First-principles data

## wurtzite GaN doped with 8.33% Gd on the cation sites, (0001) film with ε_xx = ε_yy = -1% in the film plane, one Ga44Gd4N48 SQS supercell, all dipoles reversed together via the layered hexagonal structure
DFT (r2SCAN) results
spontaneous polarisation along c, taken as half the switched charge: 130.8 μC cm⁻²

## amorphous Ga-Zn oxide (Ga:Zn = 1:2), O atom (bonded to 4 Zn; 2.70 Å from the defect) at an O vacancy holding two H (charge +2; as one H on metal and a hydroxyl; the missing O was bonded to 1 Ga and 3 Zn; nearest metals Ga at 1.9 Å, Zn at 1.9 Å, Zn at 2.1 Å, Zn at 2.8 Å and Zn at 3.3 Å)
DFT (r2SCAN) results
remark: such values missed their lab check; a learned potential made the glass
¹⁷O C_Q: 3.48 MHz
EFG asymmetry parameter η: 0.52